Computed values

mBEEF run on Pt1 Ta1 (P4/nmm, no. 129) finished: density of states N(E) averaged over approximately EF ± 0.2 eV = 0.451 states/eV per atom, ⟨vF⟩ = 5.443 10⁵ m/s
optB88-vdW run on Se1 Sn1 (I4/mmm, no. 139), at 2 GPa finished: density of states N(E) averaged over approximately EF ± 0.2 eV = 0.142 states/eV per atom